Computed values

## reaction Ru(cyclo[CH2CHCHCHCHCH])(PhEt)* → Ru(PhEt)* + cyclo[CH2CHCHCHCHCH]* on Ru(0001), PhEt: ethylbenzene
rev-vdW-DF2 results
remark: this method missed its lab check; an adsorbate's ring lies on the surface, and has nearly left its metal; only an estimate, as no saddle converged
E_a from the adsorbed reactant: 0.38 eV

## dissociation step *Rh(CH₂CHCH₂)(CO)₂ → *Rh(CO)₂ + *CH₂CHCH₂ on H/Rh(211) with 11.2 H atoms per nm² already on the surface, lateral cell area: 1.07 nm²
optB88-vdW//rev-vdW-DF2 results
remark: the same calculation in rev-vdW-DF2 missed its lab check on clean surfaces' barriers
E_a from the adsorbed reactant: 0.35 eV
apparent activation energy relative to the gas-phase reactant: -2.77 eV

## reaction Ir(hfac)(CO)2* → Ir(CF3C(O)CC(CF3)O)(CO)2* + H* on Ir(111) precovered with 1.2 hfac per nm², 1.61 nm² cell, hfac: hexafluoroacetylacetonate
RPBE//rev-vdW-DF2 results
E_a from the adsorbed reactant: 1.70 eV
apparent activation energy relative to the gas-phase reactant: 1.21 eV
change in apparent activation energy relative to the clean surface, both measured from the gas phase: 0.28 eV